{"compound": "K2SnBr6 (potassium hexabromostannate(IV))", "space_group": "P4/mnc", "method": "r2SCAN+rVV10 (on a learned potential's structures, which DFT didn't relax again where its forces were small, with any size correction from that potential's own relaxations)", "Br migration energy Em (vacancy mechanism) [eV]": 0.85}